Simulation summary

With r²SCAN+U shifted to the HSE06 gap, we obtain for Rb2KFeF6 (Fm-3m) a refractive index n (λ → ∞) of 1.45, an optical permittivity ε_opt of 2.11, a real part of the complex refractive index at 589 nm of 1.46, an Abbe number of 69, a lowest photon energy with direct absorption coefficient α_dir ≥ 1 μm⁻¹ of 6.74 eV and a calculated E_onset − E_g of 1.44 eV.

Calculations on V4O5F7 (P1) with r²SCAN+U shifted to the HSE06 gap yield a refractive index n (λ → ∞) of 2.00, an optical permittivity ε_opt of 3.99, a real part of the complex refractive index at 589 nm of 2.12, a zero-frequency electronic birefringence Δn(0) of 0.222, a birefringence at 589 nm of 0.235 and an Abbe number of 8.4.

With r²SCAN+U shifted to the HSE06 gap, we obtain for BaYCrO₄ (Pnma, no. 62) a refractive index n (λ → ∞) of 2.05, an optical permittivity ε_opt of 4.21, a real part of the complex refractive index at 589 nm of 2.10, a zero-frequency electronic birefringence Δn(0) of 0.024, a birefringence at 589 nm of 0.030 and an Abbe number of 28.

Calculations on NaAc₃Mn₂O₉ (P-3m1, no. 164) with r²SCAN+U shifted to the HSE06 gap yield a refractive index n (λ → ∞) of 2.22, an optical permittivity ε_opt of 4.91, a real part of the complex refractive index at 589 nm of 2.29, a zero-frequency electronic birefringence Δn(0) of 0.014, a birefringence at 589 nm of 0.016 and an Abbe number of 23.

Calculations on TiIBr (Pmn2₁, no. 31) with r²SCAN+U+rVV10 shifted to the HSE06 gap yield a refractive index n (λ → ∞) of 2.06, an optical permittivity ε_opt of 4.26, a real part of the complex refractive index at 589 nm of 2.15, a zero-frequency electronic birefringence Δn(0) of 0.097, a birefringence at 589 nm of 0.153 and a lowest photon energy with direct absorption coefficient α_dir ≥ 1 μm⁻¹ of 2.75 eV.

With r²SCAN+rVV10 shifted to the HSE06 gap, we obtain for Rb₃NaTh₃S₈ (R-3m, no. 166) a refractive index n (λ → ∞) of 2.13, an optical permittivity ε_opt of 4.52, a real part of the complex refractive index at 589 nm of 2.23, a zero-frequency electronic birefringence Δn(0) of 0.138, a birefringence at 589 nm of 0.175 and an Abbe number of 14.

Calculations on Cu₂Ti₃Nb(PO₄)₆ (R3, no. 146) with r²SCAN+U shifted to the HSE06 gap yield a refractive index n (λ → ∞) of 2.10, an optical permittivity ε_opt of 4.41, a real part of the complex refractive index at 589 nm of 1.58, a zero-frequency electronic birefringence Δn(0) of 0.467, a birefringence at 589 nm of 0.487 and a lowest photon energy with direct absorption coefficient α_dir ≥ 1 μm⁻¹ of 1.18 eV.

With r²SCAN+rVV10 shifted to the HSE06 gap, we obtain for C₁₁H₁₇F₃N₂O₂ (P-1, no. 2) a refractive index n (λ → ∞) of 1.62, an optical permittivity ε_opt of 2.62, a real part of the complex refractive index at 589 nm of 1.65, a zero-frequency electronic birefringence Δn(0) of 0.228, a birefringence at 589 nm of 0.283 and an Abbe number of 24.

With r²SCAN shifted to the HSE06 gap, we obtain for LuRuO₄ (P2₁/c, no. 14) a refractive index n (λ → ∞) of 2.80, an optical permittivity ε_opt of 7.87, a real part of the complex refractive index at 589 nm of 3.55, a zero-frequency electronic birefringence Δn(0) of 0.208, a birefringence at 589 nm of 0.406 and a lowest photon energy with direct absorption coefficient α_dir ≥ 1 μm⁻¹ of 1.95 eV.

Calculations on NaLaSe₄ (P4/nbm, no. 125) with r²SCAN+rVV10 shifted to the HSE06 gap yield a refractive index n (λ → ∞) of 2.67, an optical permittivity ε_opt of 7.10, a real part of the complex refractive index at 589 nm of 2.97, a zero-frequency electronic birefringence Δn(0) of 0.533, a birefringence at 589 nm of 0.737 and a lowest photon energy with direct absorption coefficient α_dir ≥ 1 μm⁻¹ of 2.31 eV.

Calculations on BaCu₂F₆ (P2₁/m, no. 11) with r²SCAN shifted to the HSE06 gap yield a refractive index n (λ → ∞) of 1.49, an optical permittivity ε_opt of 2.22, a real part of the complex refractive index at 589 nm of 1.50, a zero-frequency electronic birefringence Δn(0) of 0.053, a birefringence at 589 nm of 0.057 and an Abbe number of 75.

Calculations on KVNiAs₂ (I-4m2, no. 119) with r²SCAN shifted to the HSE06 gap yield a refractive index n (λ → ∞) of 4.27, an optical permittivity ε_opt of 18.3, a real part of the complex refractive index at 589 nm of 2.85, a zero-frequency electronic birefringence Δn(0) of 1.405, a birefringence at 589 nm of 0.549 and a lowest photon energy with direct absorption coefficient α_dir ≥ 1 μm⁻¹ of 0.92 eV.